Simulation summary

Ba4SrSn3O12 (space group Im-3m), neutral H interstitial, 40-atom cell by vdW-DF-C09 => DOS near E_F (about ±0.4 eV) 0.694 states/eV per atom
Ba2PdZn3Ga4 (space group P-4m2), neutral Ba vacancy, 30-atom cell by HSE03 => DOS near E_F (about ±0.4 eV) 0.395 states/eV per atom
Pa3As4 (space group I-43d), Sb substitutional on As, substitution level 1/16 by SG4 => DOS near E_F (about ±0.4 eV) 1.487 states/eV per atom
HfZr5GaSb2 (space group Amm2) by r2SCAN+D3(BJ)-ATM => DOS near E_F (about ±0.4 eV) 0.402 states/eV per atom